cubic AlSb [F-43m, #216], Sb knock-on, bonded to 4 Al, 144-atom cell at 0 K, kicked along [0.32 -0.48 1], 26° from pointing at a bonded neighbour, on a line that passes 1.2 Å from the Al atom 2.4 Å ahead, one trajectory after a recoil of 14.3 eV by r²SCAN (remark: not checked against measurements) => total formation energy of the relaxed residual defects 4.64 eV
cubic GaP [F-43m, #216], Ga knock-on, bonded to 4 P, 144-atom cell at 0 K, kicked along [0.27 -0.77 1], 48° from pointing at a bonded neighbour, on a line that passes 0.9 Å from the Ga atom 3.8 Å ahead, one trajectory after a recoil of 13.1 eV by PBEsol on r2SCAN geometries (remark: not checked against measurements) => total formation energy of the relaxed residual defects 5.56 eV
MoS2, recoiling Mo atom, 2H polytype, bonded to 6 S, 150-atom cell at 0 K, at r2SCAN+rVV10's lattice, kicked along [0.69 0.31 -1 -0.51], 31° from pointing at a bonded neighbour, on a line that passes 1.2 Å from the S atom 2.1 Å ahead, one trajectory after a recoil of 22.6 eV by PBEsol on r2SCAN geometries (remark: not checked against measurements) => total formation energy of the relaxed residual defects 8.41 eV
hexagonal AlN [P63mc, #186], Al knock-on, wurtzite structure, bonded to 4 N, 192-atom cell at 0 K, kicked about 3° off [0001], 3° from pointing at a bonded neighbour, on a line that passes 0.1 Å from the N atom 1.9 Å ahead by r2SCAN molecular dynamics (remark: not checked against measurements) => total formation energy of the relaxed defects left by a recoil of 106 eV 18.89 eV
cubic BN [F-43m, #216], N knock-on, bonded to 4 B, 184-atom cell at 0 K, kicked along [1 0.08 0.09], 55° from pointing at a bonded neighbour, on a line that passes 0.5 Å from the N atom 3.6 Å ahead, one trajectory after a recoil of 29.7 eV by r²SCAN (remark: not checked against measurements) => total formation energy of the relaxed residual defects 15.45 eV